First-principles data

At the DFT-PBEsol level, wolframite-type ScTaO₄ (001) (P2/c) (7.6 Å film) shows an electron affinity of 3.33 eV.